Computed values

Sn₆PtNi₃Co₂ (space group Pm)
functional: r2SCAN-L
mean density of states in a window of roughly ±0.4 eV centred on E_F: 0.424 states/eV per atom

HgZn4S2Te3 (space group Cm), -2.25% biaxial strain in the (001) plane
functional: DFT-r2SCAN
average electron effective mass: 0.12 m0

ZnIr₂Fe (space group P4/mmm)
functional: SOGGA
remark: not the ground state; without LO-TO splitting
highest Γ-point phonon frequency: 290 cm^-1

D022 InPd₃
functional: DFT-r2SCAN
mean density of states in a window of roughly ±0.2 eV centred on E_F: 0.383 states/eV per atom
mean carrier speed at the Fermi energy: 6.836 10⁵ m/s

MnLi₂TeO₆ (space group R3), up-up-down magnetic order
functional: DFT-r2SCAN
largest on-site spin moment: 2.784 μB
energy relative to the ferromagnetically initialized state: 3.364 meV per Mn atom

mercury sulfide (space group P3₁21)
functional: r2SCAN+D3(BJ)
calculated electronic band gap: 0.00 eV
experimental value: band gap = 2.1 eV (red HgS)

Ir₄Co₄RhAl₃ (space group P2/m)
functional: DFT-HSE06
calculated electronic band gap: 0.00 eV

Mg3ZnIn2P2N8 (space group P1), on the lattice of Mg3ZnGa2P2N8
functional: DFT-HSE06
calculated electronic band gap: 3.71 eV

AlRuKH₆ (space group P312)
functional: MACE-MPA-0 (machine-learned potential)
stiffness matrix element C44: 6.20 GPa
isotropic Poisson ratio (VRH): 0.323
v_L (polycrystal): 5.000 km/s
S-wave velocity of the polycrystalline material: 2.558 km/s
Θ_D (elastic): 380.9 K

C₆H₁₈B₃Cl₆N₃Pb₃ (space group R3c)
functional: HSE06+D3(BJ)
V/N: 13.9 Å³ per atom

PbGeTe₆ (space group P4/mmm), biaxial ε_∥ = +0.8%, (110) plane
functional: TM
mean density of states in a window of roughly ±0.2 eV centred on E_F: 0.401 states/eV per atom

Pd₄NbTa (space group Cmmm), biaxial ε_∥ = +2%, (001) plane
functional: DFT-r2SCAN
mean density of states in a window of roughly ±0.2 eV centred on E_F: 0.550 states/eV per atom
E_strained − E_unstrained: 15.55 meV per atom
average in-plane normal stress (+ tensile, − compressive): 7.492 GPa

Fe4Sb5O13 (space group P-1), on the lattice of Fe4As5O13
functional: DFT-PBEsol
mean density of states in a window of roughly ±0.4 eV centred on E_F: 0.368 states/eV per atom
spin polarization ratio near the Fermi energy: -52.98 %
largest on-site spin moment: 3.770 μB

Al₃Ir₃Si (space group R-3m), constrained to the Co₃Al₃Si lattice
functional: DFT-r2SCAN
incompressibility: 424 GPa

AuNi₂Fe (space group R-3m), biaxial ε_∥ = +0.75%, (0001) plane
functional: EAM (force field)
V/N: 13.0 Å³ per atom

Ti4MoPt3 (space group P4/mmm)
functional: TM
calculated electronic band gap: 0.00 eV